First-principles data

a-InGaZnO₄ (cooling rate 270 K/ps), Zn atom (bonded to 4 O; to 5 O without the defect; 3.23 Å from the defect) at an O vacancy holding one H (charge +1; as H on metal; the missing O was bonded to 1 In, 1 Ga and 2 Zn; nearest metals Ga at 1.9 Å, Zn at 2.0 Å, In at 2.1 Å, Zn at 2.6 Å and Ga at 3.5 Å) / HSE06 on r2SCAN geometries (remark: such values missed their lab check; a learned potential made the glass) / zinc-67 quadrupolar coupling C_Q 25.6 MHz
p(2×1)-O/Mo(110) (0.5 ML, threefold hollow), F atom (bonded to 3 Mo of the surface; one of 2 alike) of reacted MoF6 (split into F4Mo (on Mo and O) and 2 × F (on Mo)), θ = 0.89 nm⁻² / r2SCAN ΔSCF on r2SCAN+rVV10 geometries (remark: not checked against measurements; other products may be lower) / F 1s CLS vs. Mo-bonded F in gas-phase MoF₆ (WF of the adsorbate-free surface added) -3.48 eV / initial-state component of the F 1s binding energy shift with respect to F bound to Mo in gaseous MoF₆, vacuum-referenced by adding the adsorbate-free surface's work function -0.63 eV / screening term in ΔE_B(F 1s) relative to Mo-bound F in MoF₆(g), with the adsorbate-free work function φ added to the Fermi-referenced E_B -2.85 eV
N2H4 adsorbed on fluorinated monoclinic HfO2(-111), with 18.3 F per nm², coverage 0.76 per nm², intact / RPBE-D3//r2SCAN+rVV10 (remark: not checked against measurements; the surface is metastable, as it has a lower form; a bond of the surface opens) / adsorption energy (negative if bound) -1.30 eV
amorphous phase of In-Ga-Zn-O with 2:1:2 cation stoichiometry, O atom (bonded to 3 In and 1 Zn at 2.02 to 2.23 Å), sample 2, generated by quenching, no defect introduced / r2SCAN with semicore states (remark: such values missed their lab check; a learned potential made the glass) / C_Q(¹⁷O) -1.84 MHz
amorphous indium gallium oxide with an atomic In:Ga ratio of 3:1, O atom (bonded to 3 In and 1 Ga; to 2 In and 1 Ga without the defect; 2.06 Å from the defect) at an O vacancy (charge +2; the missing O was bonded to 2 In and 2 Ga; nearest metals In at 2.2 Å, Ga at 2.4 Å, In at 2.5 Å, Ga at 2.6 Å and Ga at 3.4 Å) / DFT-r2SCAN (remark: not checked against measurements; a learned potential made the glass; includes a lasting rearrangement of the glass; without the cell's charged background, about 0.2 eV higher per unit of positive charge; with the core hole its sign may differ) / initial-state O 1s core-level binding energy shift relative to the O average in the defect-free film 0.25 eV / O 1s binding energy shift in the initial-state approximation, relative to the same atom without the defect 0.82 eV
amorphous Si₃N₄, surface groups: 4.3 NH₂/nm² + 4.3 NH/nm², reaction N-H* + SnCl4 → N-SnCl3* + HCl, supercell area 1.16 nm², p_gas = 10 Pa / transition-state theory on rev-vdW-DF2//r2SCAN+rVV10 (remark: this method missed its lab check on sticking probabilities; its edge-sharing tetrahedra may be unusually reactive; one patch of a glass that a learned potential made; the saddle may be that of another motion; the slab has a lower form) / E_a(from adsorbed state, 250 °C) in the Arrhenius rate law 0.65 eV / log10 of the surface reaction rate constant relative to the adsorbed state, k in s⁻¹, T = 250 °C 7.2 / log10(k_rev/s⁻¹) at 250 °C 12.7 / log10 of the fraction of impinging molecules that react at 250 °C -0.1
α-Al2O3 (space group R-3c), Si on Al's site, charge 0, spin 1/2, about C3 symmetry, nucleus: O with 3 Al at 1.80 to 1.92 Å, 2.32 Å from the atom with the most spin, mean of 3 alike / PBEsol on HSE06 geometries (remark: this charge is never the stable one) / ¹⁷O isotropic hyperfine coupling constant -96.7 MHz / ¹⁷O dipolar hyperfine coupling T (A∥ = a_iso + 2T) -11.2 MHz / oxygen-17 quadrupole coupling constant (QCC) 2.14 MHz / N↑ − N↓ in the atom's Voronoi cell 0.086 electrons
methylated amorphous SiO2 (a model of SiOCH), with 2.8 Si-CH3 and 1.4 OH per nm², carrying the product of O-H* + MoF6 → O-MoF5* + HF, reaction MoF5* + H2 → MoHF4* + HF, 1.45 nm² cell, gas at 10 Pa / transition-state theory on optB88-vdW//r2SCAN+rVV10 (remark: not checked against measurements; one patch of a glass that a learned potential made; the slab may have a lower form) / log10 of net reaction events per site per second at 150 °C, disregarding competing reactions -17.1 / log10 of net reaction events per site per second at 250 °C, disregarding competing reactions -13.4 / log10 of net reaction events per site per second at 350 °C, disregarding competing reactions -10.9 / log10 of net reaction events per site per second at 450 °C, disregarding competing reactions -9.1
interstitial H near the interface of monoclinic HfO2(001) on amorphous SiO2, 0.9 Å into the amorphous SiO2 from interface 1, bonded to 1 O at charge +1, bonded to 1 Si at charge -1 / DFT-HSE06 (remark: one site in one model; one charge is only metastable; the H stays a proton, with its electrons on the stack's own atoms; this method missed its lab check) / CTL (+1/0) relative to the m-HfO₂ VBM 5.91 eV / (+1/0) charge-state transition energy measured downward from the bottom of the monoclinic HfO₂ conduction band -0.23 eV / +1/0 CTL referenced to the VBM of amorphous SiO₂ 6.45 eV / E_c − E(+1/0), amorphous SiO₂ 1.02 eV
free-standing ZrO₂ slab (parent phase: antipolar orthorhombic Pbca, orientation: (100), cation layers: 6), orientation given for a 10.1 × 5.3 × 5.1 Å bulk cell, 1×2 slab cell, adsorbate-free / one-shot HSE06 on r2SCAN+rVV10 orbitals and geometries (remark: not checked against measurements; the k-mesh can miss a band edge) / electron affinity from the bulk CBM, averaged over both surfaces 2.95 eV
Si0.5Ge0.5(100)-(2×1), with one F on each dimer atom, etch step (*Si)2(*SiF)GeF + HF(g) → (*Si)2GeF2 + *SiHF (HF breaking the Ge-Si dimer bond), at a site where one Ge atom starts bonded to F at 1.74, Si at 2.40, Si at 2.41, Si at 2.46 Å, 1.22 nm² cell / transition-state theory on rev-vdW-DF2//r2SCAN+rVV10 (remark: r2SCAN+rVV10 missed its lab check on barriers; one random arrangement of the alloy) / log10 of the rate in s⁻¹ at which a free site reacts over the barrier with the gas at 1 Torr, 25 °C -14.4 / log10 of the rate in s⁻¹ at which a free site reacts over the barrier with the gas at 1 Torr, 250 °C -6.9 / log10 of the rate in s⁻¹ at which a free site reacts over the barrier with the gas at 1 Torr, 600 °C -2.8 / log10 of the rate constant (s⁻¹) from the adsorbed state at 25 °C -9.5 / log10 of the rate constant (s⁻¹) from the adsorbed state at 250 °C 0.2 / log10 of the rate constant (s⁻¹) from the adsorbed state at 600 °C 5.3
MoP (space group P6̄m2), free-standing (0001) nanofilm (thickness 3.02 nm), 19 atomic layers, P-terminated on both sides, T = 300 K, transport along [11̄00] / PBEsol on rescaled r2SCAN geometries (remark: not checked against measurements) / width-normalized ballistic conductance 21.9 G₀/nm / ballistic conductance per unit cross-sectional area 0.566 ×10¹⁵ S/m² / Sharvin conductance per unit area relative to the bulk value 0.913 / bulk-normalized conductivity (CRTA, same τ as bulk) 0.679
Mo_Nb substitutional defect in amorphous NbN, sample mean, one value per site / PBEsol on r2SCAN geometries (remark: not checked against measurements; a learned potential made the glass) / substitution energy relative to bulk Mo and bulk Nb 1.33 eV
IrAl thermal ALD with alternating IrH(PF₃)₄ and AlH(CH₃)₂ pulses, IrH(PF₃)₄ first, on IrAl(110) with mixed Al–Ir termination, doses: 10 Pa for 2 s then 100 Pa for 10 s, with 5 s purges / a mean-field microkinetic model on optB88-vdW//rev-vdW-DF2 (worse than guessing on published processes) (remark: this model missed its lab check; growth from the precursor alone may be false; saturation is unsure, as dense layers rebuild the surface; the cycles deposit an excess of the co-reactant's metal, with solid C favoured; the co-reactant alone keeps depositing its own metal) / net Al GPC at 300 °C 1.0 atoms/nm² / net Ir GPC at 300 °C 0.00 atoms/nm² / net Al GPC at 400 °C 89 atoms/nm² / net Ir GPC at 400 °C 0.00 atoms/nm²
(211) twin boundary in θ-CuAl2 / DFT-r2SCAN (remark: not checked against measurements) / separation work 2.20 J/m²
bixbyite In₂O₃ (space group Ia3̄), carbon-on-oxygen substitution neighboring a germanium-on-indium substitution, charge +3, C1 symmetry, atom: the defect's C, with 2 O and 1 Ge as neighbours / DFT-r2SCAN / maximum eigenvalue of the atom's 3×3 on-site Hessian block (all other atoms frozen) 61.6 eV/Å² / on-site force constant along the intermediate principal axis (all other atoms fixed) 53.9 eV/Å² / on-site force constant along the softest direction (all other atoms fixed) 14.8 eV/Å²
dissociation of SiI₂OC(CH₃)(CHC(CH₃)(O))* into acac* and SiI₂* on Si-terminated IrSi(011) (b < a < c setting), acac: acetylacetonate / harmonic transition-state theory on optB88-vdW//rev-vdW-DF2 (remark: the same calculation in rev-vdW-DF2 missed its lab check on barriers) / log10 k_f(200 °C) in s⁻¹ 2.4 / log10 k_f(300 °C) in s⁻¹ 4.6 / log10 k_f(400 °C) in s⁻¹ 6.1 / log10 of the reverse rate constant in s⁻¹ at 300 °C, per site at unit coverages 7.3
4H-SiC (space group P6₃mc), tin-on-carbon substitution, 4H polytype, C(h) site, q = +1, 1 unpaired electron, no phonon-carrier scattering, defect concentration 1×10²⁰ cm⁻³, directionally averaged / PBEsol (partly with r2SCAN force constants) + T-matrix and Boltzmann transport (remark: the same calculation in r2SCAN missed its lab check on dopants that give free carriers; the defect's scattering is probably a little low; leaves out scattering by the defect's spin or reorientation; rough, as its electronic state depends on the k-points; sensitive to a small gap between the defect's levels) / lattice thermal conductivity at 300 K with a boundary scattering length of 20 nm 21.9 W m⁻¹ K⁻¹ / lattice thermal conductivity at 300 K with a boundary scattering length of 100 nm 41.3 W m⁻¹ K⁻¹ / lattice thermal conductivity at 300 K with a boundary scattering length of 1000 nm 61.5 W m⁻¹ K⁻¹
amorphous phase of In-Ga-Zn-O with 1:3:6 cation stoichiometry, O atom (bonded to 4 Zn; 3.78 Å from the defect) at interstitial H (charge -1; as H on metal; nearest metals Ga at 1.6 Å, Zn at 1.9 Å, Ga at 2.5 Å, Zn at 3.2 Å and Zn at 3.5 Å) / LAK on r2SCAN geometries (remark: such values missed their lab check; a learned potential made the glass; usually not the lowest form at this charge) / C_Q(¹⁷O) 0.71 MHz
interstitial Zn solute atom in hydrogen-containing amorphous silicon nitride (SiN:H, 20% H), charge state +1, averaged over the lowest-energy site in each cell / DFT-r2SCAN (remark: this method missed its lab check; the glass is a bond-switching model; the guest binds to a flaw of the glass in some cells) / NN distance around Zn 2.10 angstrom
aqueous cleavage of the Si-N bond of Si(OPO(OH)2)(OH)2-NHSiH3 (a cluster model of nitride in phosphoric acid) by H3PO4, plus 3 explicit H2O, etchant conc. 1 M, proceeding associatively / ωB97M-V/C-PCM//B3LYP-D4 (remark: this method missed its lab check) / reactant-complex free energy at 25 °C, referenced to the free reactants -0.7 kJ mol⁻¹ / ΔG‡(TS1) relative to separated reactants (Si–O formation + 2 H transfers, 25 °C) 4.8 kJ mol⁻¹ / ΔG of the adduct intermediate with respect to the separate reactants at 25 °C -35.5 kJ mol⁻¹ / Gibbs free energy of TS2 (Si–N bond cleavage) relative to the separated reactants at 25 °C 13.7 kJ mol⁻¹ / Gibbs free energy of the product complex relative to the separated reactants at 25 °C -73.0 kJ mol⁻¹
the reaction cyclo[CH2CH2CH2CHCHCH]* → chd* + H* on W(110), chd: 1,3-cyclohexadiene / RPBE//rev-vdW-DF2 (remark: not checked against measurements) / ΔE_r (each adsorbed species calculated separately) -0.39 eV
(0001̄) face of 4H-SiC terminated by hydrogen, neutral O atom on C's site, slab area 0.98 nm² per cell / HSE06-D3(BJ)//r2SCAN+rVV10 (remark: includes a rearrangement of the surface; its k-points omit Γ, so the gap may be too wide) / theoretical gap of the thin slab with its surface states (with O in the fifth atomic layer) 1.26 eV / highest occupied level of the slab (with O in the fifth atomic layer, relative to vacuum) -1.98 eV / lowest unoccupied level of the slab (with O in the fifth atomic layer, relative to vacuum) -0.72 eV
t-Hf₀.₅Zr₀.₅O₂:Sc (P42/nmc) with 6.25% Sc on the cation sublattice and 1.56% charge-compensating V_O on the O sublattice, epitaxial constraint: polar phase (111), biaxial strain +1%, orientation of lowest energy for this phase, 1 SQS, Hf₁₅Zr₁₅Sc₂O₆₃ / r2SCAN+rVV10 (remark: the tetragonal cell is distorted, and is tetragonal only on average) / mass density ρ 7.972 g cm⁻³ / effective IR-active phonon frequency 219 cm⁻¹